Compound & Space group & Theory & Mass that the first step gives off as O2 [%] \\
\hline
KNaBa$_4$Ir$_2$O$_{12}$ & No. 2 & DFT-r2SCAN & 0.4 \\
LiSr2IrO6 & Cmc21 & DFT-r2SCAN & 1.9 \\